Simulation summary

Ge(NMe2)4 adsorbed on hydroxylated α-Al2O3(0001), with 15.3 bridging OH per nm² (molecular adsorbate, areal density 0.73 nm⁻²) was studied in r2SCAN+rVV10, where its shortest O-H···N hydrogen bond length, from surface H to acceptor N equals 2.12 Å, its largest change in germanium-nitrogen bond length on adsorption equals 0.020 Å, its largest change in carbon-nitrogen bond length on adsorption equals 0.015 Å and its largest change in carbon-hydrogen bond length on adsorption equals 0.013 Å.

the aqueous oxidation of the Ge-Ge bond of GeH(SiH3)2-GeH3 (a cluster model of SiGe) by peracetic acid (one-step oxidation pathway at c_etchant = 1 M, model with 3 additional explicit H₂O) was studied in ωB97M-V/SMD//B3LYP-D4 (remark: this method missed its lab check; B3LYP-D4 and ωB97M-V disagree, so the saddle may be misplaced; probably too high, as this functional overestimates saddles with a long O-O bond; ωB97M-V's barriers for Ge and SiGe are far above those from measured etch rates), where its gas-phase electronic contribution to ΔG‡ at 25 °C equals 118.2 kJ mol⁻¹, its implicit solvation contribution to the free energy barrier at 25 °C equals -13.7 kJ mol⁻¹, its ZPE contribution to ΔG‡ at 25 °C equals -0.7 kJ mol⁻¹, its finite-temperature enthalpy correction to the Gibbs free energy barrier (without ZPVE) at 25 °C equals 3.2 kJ mol⁻¹ and its ΔG‡ − ΔH‡ at 25 °C (entropic term, −TΔS‡) equals 48.7 kJ mol⁻¹.

Within r2SCAN+rVV10//rev-vdW-DF2, CH3CH2OH* → CH3CHOH* + H* on Rh(111) precovered with 6.0 Cl/nm² (simulation cell of 1.01 nm² in the surface plane) (remark: the same calculation in rev-vdW-DF2 missed its lab check on clean surfaces' barriers; the slab's lower magnetic state isn't used) is found to have a forward activation barrier from the adsorbed reactant of 0.82 eV, an activation barrier for the back reaction starting from separately adsorbed products of 0.59 eV and a change in transition-state energy from the clean surface, with both energies relative to the gas of 0.00 eV.

A substitutional tungsten impurity at the hafnium site (WHf) in HfZrO4 in Pc, No. 7 (M_tot = 2 μ_B at q = 0, M_tot = 3 μ_B at q = -1) was studied in r²SCAN (remark: the host also self-traps holes; such energies were too low in their lab check), where its vertical transition energy for radiative hole capture, initial charge state -1 equals 2.70 eV.

Si_Ga at the (10-10) IDB* inversion domain boundary in GaN in P63mc, No. 186 (in the q = +1 charge state) was studied in r²SCAN (remark: not checked against measurements), where its ΔE_seg (site adjacent to the fault plane, nearest position, negative = segregation favored) equals -0.022 eV and its minimum segregation energy among sites near the fault, negative if attractive equals -0.183 eV.

the aqueous cleavage of the Si-N bond of SiF3-N(SiH3)2 (a cluster model of silicon nitride) by HO2⁻ (keeping its O-O bond) (associative pathway, 3 additional explicit waters, etchant concentration 1 mol/L) was studied in PBE0-D3(BJ)/SMD//B3LYP-D4 (remark: this method missed its lab check; no saddle was found, so a constrained structure stands in for it; in ωB97M-V/SMD it lies below a neighboring minimum, so is no barrier from that side), where its free energy of the Si–O bond-forming transition state TS1 relative to the isolated reactants at 25 °C equals 24.7 kJ mol⁻¹.

An interstitial iridium atom (Ir_{i}) in monoclinic HfO2 in P21/c, No. 14 (spin magnetic moments of 1 and 0 μB in charge states 0 and -1, respectively, metastable in charge state 0) was studied in r²SCAN (remark: one charge is never the lowest (negative U); the carrier changes its orbital on the way; the host also self-traps holes; such barriers missed their lab check, and real ones can be far lower), where its non-radiative hole-capture barrier by Marcus theory, starting from charge state -1 equals 0.60 eV.

the reaction CH2CHC* → CHCHC* + H* on Ni/Si-terminated NiSi(010) (axes b < a < c) was studied in harmonic transition-state theory on r2SCAN+rVV10//rev-vdW-DF2 (remark: the same calculation in rev-vdW-DF2 missed its lab check on barriers), where its log10 of the rate constant of the forward reaction in s⁻¹ at 200 °C equals 0.1, its log10 of the rate constant of the forward reaction in s⁻¹ at 300 °C equals 2.4, its log10 of the rate constant of the forward reaction in s⁻¹ at 400 °C equals 4.0 and its 300 °C reverse rate constant per site at unit coverages, log10(k/s⁻¹) equals 2.2.

Within r²SCAN, an O atom (bonded to 1 Ga and 3 Zn; 2.90 Å from the defect) at interstitial H (charge +1; as a hydroxyl; nearest metals Zn at 2.5 Å, Zn at 2.5 Å, Zn at 2.5 Å, In at 2.6 Å and Zn at 3.1 Å) in amorphous In-Ga-Zn-O (In:Ga:Zn = 1:3:6) (remark: not checked against measurements; a learned potential made the glass; without the cell's charged background, about 0.2 eV higher per unit of positive charge; with the core hole its sign may differ) is found to have an initial-state contribution to the O 1s binding energy shift from the average over O atoms in the defect-free film of 0.43 eV and a ΔEB(O 1s, initial state) with respect to the same site in the defect-free cell of 0.18 eV.

When Si (Fd-3m) is measured, the defect level above the valence band is 0.24 eV (for Cu, acceptor, atomic configuration uncertain, Hall effect or DLTS). A substitutional copper dopant (CuSi) in Si (minimum-energy configuration at every charge state) was studied in HSE06 (remark: the spin is unsure), where its (0/−1) charge transition level above the VBM equals 0.46 eV, its shift per unit pressure of the (0/-1) defect level measured from the valence band edge, ET − EV equals -5 meV/GPa and its ∂(E_CBM − ε(0/-1))/∂P equals -13 meV/GPa.

The reaction O-[C3H9Si]* + MoCl5 → O-MoCl4* + [C3H9Si]Cl at a full inhibitor layer of (dimethylamino)trimethylsilane (bound by SiMe3(NMe2) + H* → SiC3H9* + C2H7N; 2.8 per nm²) on OH-covered Cu2O(100) (5.6 bridging OH per nm²), a model for native Cu oxide (lateral cell area: 1.43 nm²) was studied in HSE06-D3(BJ)//r2SCAN+rVV10 (remark: not checked against measurements; its electronic state is in doubt), where its overall reaction energy, separated reactants to separated products equals -1.35 eV.

Within PBEsol on HSE06 geometries, a substitutional iron impurity at the silicon site (FeSi) in β-Si3N4 (charge -1, spin 5/2, about Cs symmetry, nucleus: Si with 4 N at 1.69 to 1.75 Å, 3.11 Å from the atom with the most spin, mean of 2 alike) (remark: the isotropic part lacks core polarization) is found to have an isotropic HFCC of ²⁹Si of -3.09 MHz and an anisotropic HF interaction constant b for ²⁹Si (defined by A∥ = a + 2b) of -0.51 MHz.

fcc Al(111) with a flat, clean surface (111 Å² surface cell) was studied in r²SCAN (remark: not checked against measurements), where its share of surface-reflected electrons that conserve k∥ equals 1 and its interband reflection probability of electrons equals 0.03.

LuCuSn in P63mc, No. 186 (after r2SCAN structural relaxation) was studied in PBEsol + Boltzmann transport with a constant mean free path (remark: the same calculation in r2SCAN missed its lab check; the mean Hall coefficient's sign depends on the scattering that is assumed; so anisotropic that a polycrystal's value can lie far from the mean), where its low-field ordinary Hall constant at 295 K for a field applied along the a direction (positive if hole-like) equals -14.2 ×10⁻¹⁰ m³/C, its low-field ordinary Hall coefficient RH at 295 K for B ∥ c equals -0.635 ×10⁻¹⁰ m³/C and its ordinary RH at 295 K (low-field limit, directional average, negative if electron-like) equals -9.66 ×10⁻¹⁰ m³/C.

gaseous CoCl2(PH3) (name: dichloro(phosphine)cobalt) was studied in ωB97M-V//ωB97X-D3(BJ) (remark: not checked against measurements; a ground state's spin is unsure), where its ionization energy (adiabatic) equals 9.35 eV.

Within HSE06, Se-site Cl in free-standing 1T-PtSe2 single layer is found to have a q_max (stable charge states) of 1 e and a lowest thermodynamically stable charge state of -1 e.

Within HSE06, a substitutional copper impurity at the zirconium site (CuZr) in monoclinic ZrO2 (charge -2, spin 1/2, about C1 symmetry, nucleus: O with 1 Cu at 2.10 Å and 3 Zr at 2.14 to 2.26 Å, 2.1 Å from the atom with the most spin) is found to have a ¹⁷O HFC principal value Aii (lowest in magnitude) of -29.1 MHz, a principal component of A(¹⁷O) with the second-largest magnitude of -29.2 MHz, a ¹⁷O A-tensor eigenvalue of largest magnitude of -64.5 MHz and a core spin-polarisation contribution to A_iso(¹⁷O) of 9.04 MHz.

An In atom (neighbours O at 2.07, 2.15, 2.20, 2.20, 2.24 and 2.29 Å; nearest metal In at 3.00 Å; 3.66 Å from the defect) at an O vacancy (charge +1; the missing O was bonded to 2 In and 2 Zn; nearest metals In at 1.8 Å, Zn at 2.3 Å, Zn at 2.6 Å, In at 2.6 Å and Zn at 3.3 Å) in In-Zn-O in the amorphous phase (In:Zn at. ratio 2:1) was studied in LAK on r2SCAN geometries (remark: not checked against measurements; a learned potential made the glass; it may ionize in a larger cell; the isotropic part lacks core polarization; this form is never the stable one in HSE06), where its ¹¹⁵In isotropic hyperfine coupling constant equals 93.0 MHz, its smallest-magnitude principal value of the ¹¹⁵In hyperfine tensor equals 89.0 MHz, its second-strongest principal hyperfine coupling to the indium-115 nucleus equals 89.0 MHz and its strongest principal hyperfine coupling to the indium-115 nucleus equals 102 MHz.

Within HSE06, a hafnium–lithium defect pair (HfIn–LiZn) in InGaZnO4 in P2/m, No. 10 (chemically ordered cations, lowest-energy relaxed structure in each charge state) (remark: the pair may not be bound; the supercell may bias an open shell's anisotropy; not checked against measurements) is found to have a hydrostatic strain-induced shift in formation energy for charge state q = +2 at ΔV/V = -1.5%, with EF at the valence band maximum of 46 meV, a hydrostatic strain-induced shift in formation energy for charge state q = +2 at ΔV/V = +1.5%, with EF at the valence band maximum of -55 meV, a formation enthalpy change of the defect in charge state +2 with -2% equibiaxial strain in the (001) plane, Fermi energy at the valence-band edge of -183 meV, a change in defect formation energy at -1% strain under uniaxial stress along [100], charge state +2, Fermi level at the VBM of 1 meV and a change in defect formation energy at +1% strain under uniaxial stress along [100], charge state +2, Fermi level at the VBM of -3 meV.

An oxygen–oxygen defect pair (O_{i}–O_{i}) in α-quartz SiO2 (charge -2, C1 symmetry, atom: the other of the defect's two O, with 1 O and 1 Si as neighbours) was studied in r²SCAN (remark: further local modes may be missing), where its bond angle θ(O-O-Si) equals 104 °.

the aqueous equilibrium [Ga(CH3N5)(OH)(H2O)4]²⁺ + CH2N5⁻ ⇌ [Ga(CH3N5)2(OH)2(H2O)2]⁺ + H2O (ligand, in any protonation state: 5-aminotetrazolate) was studied in PBE0-D3(BJ)/SMD//B3LYP-D4 with no outer waters (remark: the same calculation in ωB97M-V/SMD missed its lab check; the method's mean absolute error on like measurements is 8.8 log units), where its log K for binding at 25 °C equals 10.2.

interstitial Cl in amorphous In-Ga oxide (In:Ga = 1:2) (at a site where it rests at charge -1 as a chloride ion, with Cl bonded to Ga at 2.50 Å, In at 2.85 Å, In at 2.87 Å, Fermi level at the conduction band minimum, against ½Cl2) was studied in HSE06 (relaxed in HSE06) (remark: a learned potential made the glass; not checked against measurements; one site in one model), where its charged-state formation energy (q = -1) equals -0.25 eV.

An O atom (bonded to 2 Ga and 2 Zn at 1.82 to 2.39 Å) in Ga-Zn-O in the amorphous phase (Ga:Zn at. ratio 1:1) (melt-quench model no. 1, without defects) was studied in HSE06 on r2SCAN geometries (remark: such values missed their lab check; a learned potential made the glass), where its C_Q(¹⁷O) equals -4.40 MHz.

Within r²SCAN, NbNiTe5 in Cmcm, No. 63 (r2SCAN-relaxed structure, a < b < c) (remark: without dispersion, so weakly bound layers or chains may lie too far apart) is found to have a ballistic-limit conductance per cross-sectional area, current crossing the (111) plane of 0.272 ×10¹⁵ S/m².

Within rev-vdW-DF2, an antiparallel HfS2/ZrS2 heterobilayer (HfS2 on top) sliding from AbC AcB to AbC BaC stacking (site order bottom to top, uppercase = anion, coherently strained layers) (remark: not checked against measurements) is found to have a unit cell length a of 3.637 Å, a shift in the vacuum electrostatic potential step, Δ(V_above − V_below) of -95.7 mV and a switchable P_2D (half the absolute change in vertical dipole per area) of 0.424 pC/m.

Within r²SCAN, Ag on Ti's site in rutile TiO2 in P42/mnm (net spin 1 μB at charge 0 and 0 μB at charge -1, in a metastable form at charge 0) (remark: the spin is unsure; the carrier changes its orbital on the way; depends on the cell's size; such barriers missed their lab check, and real ones can be far lower) is found to have a Marcus barrier height for electron trapping at the defect with charge 0 of 0.56 eV.

Within PBE0-D3(BJ), gaseous SiCl3N(C(CH3)(NCH3))(CH3) is found to have a maximum Si-Cl bond length of 2.12 Å.

The reaction benzaldehyde → C7H5O* + H* (by C-H scission, with the H going to the surface's N) on clean (100)-oriented TiN surface (lateral cell area: 1.16 nm²) was studied in r2SCAN+rVV10, where its net Bader charge of the reacting Ti atom at the TS equals 1.97 e, its net Bader charge of the reacting N atom at the TS equals -1.68 e, its net Bader charge of the reacting C atom at the TS equals 0.28 e and its net Bader charge of the reacting H atom at the TS equals 0.28 e.

Within r2SCAN+rVV10, a shorted capacitor of tetragonal (P42/nmc) ZrO2 (100) between Ti-ended TiN(111) electrodes (8 cation planes thick, clamped to the polar phase's lattice, pseudocubic indices, fourfold axis in the plane along the polar phase's long axis, rock-salt TiN strained to fit the film, abrupt single-domain model) (remark: not checked against measurements; a band edge is near the Fermi level in r2SCAN+rVV10, so carriers may spill into the film) is found to have a part of the energy relative to the polar capacitor that comes from the two interfaces and the field of -0.34 J/m².

the fourth transition state in the aqueous cleavage of the Si-N bond of Si(NH2)2-NH in the ring Si(NH2)2NH(SiH2NH)2 (a cluster model of silicon nitride) by HF (3 further explicit waters, etchant at 1 mol/L, associative path; at this point: Si-N breaks) was studied in B3LYP-D4/C-PCM, where its length of the Si–N bond to the leaving group equals 2.457 Å and its magnitude of the imaginary frequency ν‡ equals 157 cm⁻¹.

Ru/Mg(0001) (single adatom) was studied in transition-state theory on RPBE with r2SCAN+rVV10's prefactor (remark: the same calculation in r2SCAN+rVV10 missed its lab check on barriers; the adatom is metastable, as it's lower once it enters or rearranges the surface; functionals disagree on its spin; the prefactor is assumed, and may be tenfold off; only a scale, as the barrier is under 3 kT), where its Γex per path for adatom exchange with a surface atom at 250 °C equals 2.8e+11 s⁻¹ and its Γex per path for adatom exchange with a surface atom at 400 °C equals 4.5e+11 s⁻¹.

The reaction Ru(tmm)(CO)3 → Ru(tmm)(CO)2* + CO* (Ru(tmm)(CO)3 = tricarbonyl(trimethylenemethane)ruthenium) at a full inhibitor layer of 2,2,6,6-tetramethyl-3,5-heptanedione (enol) (bound by Hthd → C11H19O2* + ½ H2; 1.3 per nm²) on bare Cu(111) (1.48 nm² cell, gas at 10 Pa) was studied in transition-state theory on rev-vdW-DF2//r2SCAN+rVV10 (remark: not checked against measurements; from a constrained structure, not a true saddle; the inhibitors move aside, over an unknown barrier; the top may be a constrained point on the way into the layer; with estimated vibrations), where its log10[k(250 °C)/s⁻¹] for the adsorbed precursor state reacting equals 5.6.